Crystal; Space group; System; Theory; Result
zinc silicon nitride (ZnSiN2); No. 14; -; PBE+D3(BJ); electron band mass 0.32 m₀
ordered HgS0.5Se0.5; No. 156; (11-20) surface plane, 8.5 Å thick; PBEsol; electron affinity 4.71 eV